| Formula | Symmetry | System | Theory | Remark | ΔH_sol at saturation [eV] | Volume change [Å³ per solute atom] |
|---|---|---|---|---|---|---|
| PbOsO3 | Fd-3m | dilute Pd solute | DFT (r2SCAN) | it replaces Pb | 0.33 | -2.4 |